DFT results

r2SCAN+rVV10 gives monoclinic C8H8CuN6O4 (space group P2_1/c) a μ_0M_s of 0.044 T. r²SCAN gives Ca2Sc2Sb2O (space group I4/mmm) a volume dependence of the magnetic moment, ∂ln m/∂ln V of 1.45 and a bulk modulus −V(∂P/∂V) of 65.9 GPa. r2SCAN shifted to the HSE06 gap gives Ce3NbO4S3 (space group Pbam) a n(0) of 2.27, a high-frequency relative permittivity of 5.15, an index of refraction at 589 nm of 2.36, a birefringence in the long-wavelength limit of 0.081, a birefringence at 589 nm of 0.095 and an Abbe number of 15. HSE predicts that monoclinic scandium hafnium nitride (ScHf5N5) (space group C2/m) has a calculated bandgap of 0.00 eV. r²SCAN gives tetragonal intermetallic CrCo2Zn (space group P4/mmm) a bulk resistivity times mean free path along the axis where the product is largest of 15.6 ×10⁻¹⁶ Ω m². r²SCAN predicts that ScHfCS (space group P-3m1) has a bulk resistivity times mean free path along the axis where the product is largest of 362 ×10⁻¹⁶ Ω m². r²SCAN gives monoclinic intermetallic Y3CoSn3 (space group C2/m) a n(Sn 5p) per atom summed over filled states of 3.0 and a barycentre of the filled part of the Sn 5p band referenced to the Fermi energy of -2.51 eV. r2SCAN+rVV10 predicts that Ga2SeS (space group P-3m1) has a Vzz at the Se nucleus of -6.58 ×10²¹ V/m², a (Vxx − Vyy)/Vzz at the Se site of 0.00, a Vzz at the S nucleus of -7.35 ×10²¹ V/m², a (Vxx − Vyy)/Vzz at the S site of 0.00, a magnitude of the S quadrupole coupling constant of 12.3 MHz and a frequency of the uppermost S NQR line of 6.17 MHz. r2SCAN+U gives triclinic FeCr2V3(PO4)6 (space group P1) an absolute difference between majority- and minority-spin VBM energies of 0.09 eV and an absolute difference between majority- and minority-spin CBM energies of 0.00 eV. r²SCAN predicts that triclinic indium chromium sulfide (InCr5S8) (space group P1) has a n(In 5s) per atom summed over filled states of 1.7, an In 5s-band center vs. VBM (occupied states) of -2.97 eV, a n(In 5p) per atom summed over filled states of 1.1, a n(Cr 3d) per atom summed over filled states of 4.7, a Cr 3d-band center vs. VBM (occupied states) of -2.14 eV and a n(S 3p) per atom summed over filled states of 4.6. r²SCAN gives monoclinic CuTi2O2(PO4)2 (space group P2_1/c) a mh* (∥ c) of 22 m0. r2SCAN+U+rVV10 gives CsTi(C2O4)2·5H2O (space group P21/m) a DOS effective mass m*_DOS (holes) of 13 m0, a Nv at 300 K of 1.2e+21 cm⁻³, an energy separation to the next valence band of the same spin of 0.00 eV and an energy separation between the spin-up and spin-down valence-band maxima of 1.84 eV.